Computed values

ordered Al0.2In0.8P0.4Sb0.6 (Cm); r2SCAN meta-GGA (remark: doubtful: the gap is so narrow that the bands may be inverted); conduction-band effective mass: 0.05 m_0